Calculated properties

crystal & symmetry & functional & result \\
\hline
NbNi6Cd & P4/mmm & DFT-HSE06 & heat of formation -0.07 eV per atom \\
Br2 Cu1 Li4 N1 & Immm & MACE-MPA-0+D3(BJ) (machine-learned potential) & volume per atom 16.3 A^3/atom \\
SrMg3Pd2 & P6/mmm & PET-OMat-S (machine-learned potential) & shear modulus (VRH average) 25.48 GPa; Hill Young's modulus E_H 65.51 GPa; elastic modulus C11 73.27 GPa; elastic modulus C12 30.07 GPa; elastic modulus C13 40.88 GPa; elastic modulus C33 97.03 GPa \\
La2 Po1 S2 & C2/m & optB86b-vdW & computed electronic band gap 1.65 eV \\